Computed values

| crystal | space group | theory | result |
|---|---|---|---|
| Ta3Ru4Ge | Pmmm | r²SCAN | Ge 4p orbital occupancy per atom 2.8; normalized first moment of the occupied Ge 4p projected density of states about E$_{F}$ -4.83 eV |
| ZnCrO(PO4) | C2/c | r²SCAN+U | minimum phosphorus–oxygen bond distance d$_{min}$ 1.53 Å; minimum zinc–oxygen bond distance d$_{min}$ 1.82 Å; minimum chromium–oxygen bond distance d$_{min}$ 1.90 Å |